Q³ α-cristobalite SiO2(101) surface (4.9 SiOH nm⁻²), band of the bend of CH bonded to two C and Ir (mixed with the C-C stretch of CH2 bonded to two C; the 5th highest in wavenumber of 8 such; 2 modes per cell) at the reacting site after the step O-H* + Ir(EtCp)(cod) → O-Ir(cod)* + EtCpH (cod = 1,5-cyclooctadiene), lateral cell size 1.6 nm²
functional: rev-vdW-DF2
remark: not checked against measurements; the product may have lower forms
infrared intensity I⊥ (per cell, field perpendicular to the surface plane): 3.9 km/mol

NH2/H-terminated Si(100)-(2×1) (one of each per dimer, all NH2 on the same side of the dimer row), band of the rock of NH2 bonded to Hf and Si (mixed with the twist of NH2 bonded to Hf and Si; one mode per cell) at the reacting site after the step N-H* + Hf(NEtMe)4 → N-Hf(NEtMe)3* + HNEtMe, lateral cell size 1.2 nm²
functional: DFT-PBEsol
remark: not checked against measurements; the product may have lower forms; rough, from few k-points
sum of the two in-plane components of the infrared intensity per cell: 59 km/mol